LiC₃O₃N₃H₃Cl in R3m, no. 160 was studied in r2SCAN+rVV10, where its distance to the next valence band equals 0.06 eV.